First-principles data

## a bilayer of SnSSe (S-Sn-Se from the bottom) on ZrS2 in AbC BcA stacking, sites lettered from the bottom, anions in capitals, strained to a common lattice
rev-vdW-DF2 results
remark: not checked against measurements; sensitive to the choice of valence shells
stacking energy relative to AbC AbC: 20.72 meV per unit cell
van der Waals gap (distance between facing atomic planes): 3.021 Å